DD-r2SCAN predicts that P(O) in m-hafnium oxide (on the O site with 3 Hf neighbours at a mean 2.08 Å, net spin 0 μB at charge +5 and 1 μB at charge +4, in a metastable form at charge +4) (remark: it has rearranged away from the named sites; one charge is never the lowest (negative U); such values missed their lab check) has an emission FWHM at 0 K for electron capture in charge state +5 of 0.46 eV.